DFT results

With r2SCAN+rVV10, we obtain for a 3-atom Ni cluster on α-cristobalite SiO₂(101) at 4.9 F nm⁻² (putative global minimum, unreacted with the surface) (remark: this method missed its lab check; an atom lies within the surface; rests on an intact structure that is metastable against reacting with the surface) an E_form per atom (vs. bulk metal) of 2.80 eV and a cohesive energy per atom of the adsorbed cluster, including its bonding to the surface, vs. free atoms (positive = bound) of 2.05 eV. Calculations on an O atom (bonded to 1 In, 1 Ga and 1 Zn at 1.84 to 2.12 Å) in low-density non-crystalline InGaZnO₄ (mass density 4.75 g/cm³) (pristine structure from quench run 5) with r2SCAN (remark: such values missed their lab check; a learned potential made the glass) yield a C_Q(¹⁷O) of 3.56 MHz and an EFG tensor asymmetry of 0.30. Calculations on the reaction [CH3S]* + Hf(NMe2)4 → NMe2* + [CH3S]Hf(NMe2)3 (Hf(NMe2)4 = tetrakis(dimethylamido)hafnium) at a full inhibitor layer of methanethiol (bound by MeSH + OH* → CH3S* + H2O; 3.3 per nm²) on amorphous HfO2 with 6.7 OH per nm² (1.19 nm² cell) with HSE06-D3(BJ)//r2SCAN+rVV10 (remark: not checked against measurements; one patch of a glass that a learned potential made) yield an E(adsorbed products) − E(separated reactants) of -1.09 eV. Calculations on Ni ad-cluster of 4 atoms on Ru(0001) (unreacted adsorbed state) with r2SCAN+rVV10 (remark: this method missed its lab check; the program warned about an electronic state) yield an energy of the heaped or upright form less the flat-lying form of 1.04 eV. Calculations on the band of the symmetric B-H stretch of BH2 bonded to Ge and Si (one mode per cell) at the reacting site after the step B2H6(g) → BH3* + BH3(g) (at the two atoms of one dimer (bare Si and bare Ge)) on Si(001)-2×1 with adsorbed H on all spectator sites (lateral cell size 2.4 nm²) with PBEsol (remark: not checked against measurements; the product may have lower forms; rough, from few k-points) yield an infrared intensity per cell, sum of the two in-plane polarizations of 2.1 km/mol.